Computed values

formula & space group & system & functional & remark & result \\
\hline
F adlayer on the mixed Co/Si-terminated CoSi₂(110) surface & - & slab area 1.21 × 10⁻¹⁴ cm² per cell & rev-vdW-DF2 & the surface itself rearranges; lies above a mixture of thinner and denser layers in rev-vdW-DF2 & work function (7.4 per nm²) 6.22 eV; mean Bader charge per adsorbate (7.4 per nm²) -0.84 e \\
TiN(111), with a full layer of O in the places of the next N, after adsorbing 6.5 F per nm² & - & periodic surface cell, 0.93 nm² in area & r2SCAN+rVV10 & a rebuilt layer, which a real surface needn't reach & work function 6.35 eV; change in work function from the unmodified surface 0.72 eV \\
Mo(111) surface with a 2,4-pentanedionate adlayer & - & 1.2 nm² cell, acac: acetylacetonate & rev-vdW-DF2 & - & work function (0.8 per nm²) 3.63 eV; mean Bader charge per adsorbate (0.8 per nm²) -1.60 e; work function (1.7 per nm²) 3.44 eV; mean Bader charge per adsorbate (1.7 per nm²) -1.48 e; work function (2.5 per nm²) 2.95 eV; mean Bader charge per adsorbate (2.5 per nm²) -1.41 e \\
hexagonal ruthenium & P6₃/mmc & freestanding 1.17-nm-thick (10-10)-oriented thin film, atomic layers: 10, termination: Ru on both faces, cut 0.78 Å above the adjacent layer, top-face adsorbate: ordered N, 8.7 at./nm² & PBEsol on rescaled r2SCAN geometries & this method missed its lab check on elements' work functions & work function (mean of the top and bottom faces) 5.32 eV \\
cubic tungsten & Im-3m & freestanding 1.79-nm-thick (110)-oriented thin film, 8-atomic-layer-thick film & r2SCAN & this method missed its lab check on elements' work functions & work function 4.85 eV \\
NiSi & Pnma & free-standing 0.77 nm thick (100) film, 12 atomic layers, both faces Si-terminated and cut 0.87 Å above the next Ni layer, with 5.4 Cl atoms/nm² adsorbed in an ordered layer on the top face & PBEsol on rescaled r2SCAN geometries & this method missed its lab check on elements' work functions & work function (mean of the top and bottom faces) 4.76 eV \\
an adlayer of CO on Mo/N-terminated β-Mo2N(001) & - & 1.08 nm² cell & rev-vdW-DF2 & the surface itself rearranges; a forced packing, past saturation & work function (16.7 per nm²) 5.92 eV; mean Bader charge per adsorbate (16.7 per nm²) -0.59 e \\
initially bare Cu(110), after adsorbing 2.8 H per nm² & - & 0.72 nm² cell & rev-vdW-DF2//r2SCAN+rVV10 & r2SCAN+rVV10 missed its lab check on level shifts & work function 4.70 eV; change in work function from the unmodified surface -0.02 eV \\
bare Au(100) following bromine adsorption, 5.9 × 10¹⁴ cm⁻² Br added & - & periodic surface cell, 1.34 nm² in area & r2SCAN+rVV10 & this method missed its lab check on level shifts & work function 5.91 eV; change in work function from the unmodified surface 0.78 eV \\
bare Pt(111) following chlorine adsorption, 11.2 × 10¹⁴ cm⁻² Cl added & - & periodic surface cell, 0.80 nm² in area & RPBE//r2SCAN+rVV10 & a rebuilt layer, which a real surface needn't reach; r2SCAN+rVV10 missed its lab check on level shifts; r2SCAN+rVV10's magnetism here may be an artefact & work function 6.78 eV; change in work function from the unmodified surface 1.28 eV \\
tetragonal molybdenum disilicide & I4/mmm & freestanding 0.59-nm-thick (101)-oriented thin film, 6 atomic planes, both surfaces ending in Si 0.99 Å above the adjacent Mo plane as cut, ordered F overlayer adsorbed on the upper surface at a coverage of 7.4 atoms nm⁻² & PBEsol on rescaled r2SCAN geometries & this method missed its lab check on elements' work functions & work function (mean of the top and bottom faces) 4.99 eV \\
IrSi(011) (axes b < a < c), Si-terminated, with an atomic H adlayer & - & slab area 1.57 × 10⁻¹⁴ cm² per cell & rev-vdW-DF2 & lies above a mixture of thinner and denser layers in rev-vdW-DF2 & work function (2.5 per nm²) 4.99 eV; mean Bader charge per adsorbate (2.5 per nm²) -0.35 e \\
CH₃O adsorbed on Si-terminated tetragonal WSi₂(112) & - & slab area 1.24 × 10⁻¹⁴ cm² per cell & rev-vdW-DF2 & the surface itself rearranges; may be far too high, as forms that rebuild the surface were set aside & work function (11.3 per nm²) 2.56 eV; mean Bader charge per adsorbate (11.3 per nm²) -0.81 e \\
bare Ir(111) following sulfur adsorption, 15.7 × 10¹⁴ cm⁻² S added & - & periodic surface cell, 0.76 nm² in area & rev-vdW-DF2//r2SCAN+rVV10 & a rebuilt layer, which a real surface needn't reach; r2SCAN+rVV10 missed its lab check on level shifts & work function 5.52 eV; change in work function from the unmodified surface -0.25 eV \\
CuAl2 & I4/mcm & free-standing 1.48 nm diameter [100] nanowire, 72 atoms per repeat, as Al48Cu24 & RPBE on rescaled r2SCAN geometries & this method missed its lab check on elements' work functions; partly reconstructed from the ideal cut & work function 4.15 eV \\
CHC adsorbate layer on the mixed Si–Ti termination of C54 TiSi₂(131) (axis convention a < b < c) & - & slab area 1.11 × 10⁻¹⁴ cm² per cell & rev-vdW-DF2 & - & work function (4.5 per nm²) 4.33 eV; mean Bader charge per adsorbate (4.5 per nm²) -1.87 e; work function (5.4 per nm²) 4.32 eV; mean Bader charge per adsorbate (5.4 per nm²) -1.83 e \\